[r²SCAN] YRuAl [Pnma]: formation energy = -0.59 eV per atom
[r²SCAN] V5Al8 [Cm]: formation energy = -0.25 eV per atom [lab value: V5Al8 (I-43m): formation enthalpy = -70 kcal/mol (298 K)]
[r2SCAN+rVV10] ordered Ba₁.₅Sr₀.₅LaTe₃ [C2/m]: formation energy = -1.98 eV per atom
[r²SCAN] L10-ordered FeAu: formation energy = 0.11 eV per atom